PET-OMat-S (machine-learned potential) gives Ti2Zr4WHfN8 in I4/mmm, tetragonal a bulk elastic modulus of 261 GPa.
PET-MAD-S 1.6 (machine-learned potential) predicts that Zn6Cd3Mg3Se8S4 in Cm, monoclinic has a bulk elastic modulus of 57 GPa.
PET-MAD-S 1.6 (machine-learned potential) predicts that Sn2CuAu in P-3m1, trigonal has a bulk elastic modulus of 83 GPa.
MACE-MPA-0 (machine-learned potential) predicts that AlCuCo in I4mm, tetragonal has a bulk elastic modulus of 151 GPa.
PBE+D3 predicts that MgCdZn2O4 in R3m has a bulk elastic modulus of 109 GPa.
GGA-PBEsol predicts that ZnHg2MgS4 in Pmm2, orthorhombic has a bulk elastic modulus of 64 GPa.
GGA-PBEsol gives SiGe3C4 in P-43m a bulk elastic modulus of 195 GPa.
GGA-PBE gives In4P2AsSb in Pmm2, orthorhombic a bulk elastic modulus of 49 GPa.
r2SCAN+D3(BJ)-ATM predicts that TaZrC2 in P4/mmm, tetragonal has a bulk elastic modulus of 287 GPa.
MACE-MPA-0 (machine-learned potential) gives Ni2GeSi in P21 a bulk elastic modulus of 157 GPa.
MACE-MPA-0 (machine-learned potential) gives GaAl2Li3O6 in C2/m, monoclinic a bulk elastic modulus of 183 GPa.
PET-OMAD-S (machine-learned potential) gives GaInSb2 in I-42d, tetragonal a bulk elastic modulus of 45 GPa.